Crystal & Symmetry & Functional & Formation energy per atom [eV/atom] \\
\hline
LuGaO3 & C2/m & GGA-PBE & -2.65 \\